Calculated properties

| Compound | Space group | Case | Theory | Remark | Si-29 contact hyperfine constant [MHz] | b(²⁹Si) (A∥ = a + 2b) [MHz] |
|---|---|---|---|---|---|---|
| 4H-SiC | P63mc | Cl on C's site next to Ti on Si's site, 4H polytype, charge 0, spin 1/2, on the quasi-cubic site of C and the quasi-cubic site of Si, about Cs symmetry, nucleus: Si with 4 C at 1.83 to 1.90 Å, 3.23 Å from the atom with the most spin, mean of 2 alike | r²SCAN on HSE06 geometries | the ground state is unsure; the isotropic part lacks core polarization | -14.2 | -1.04 |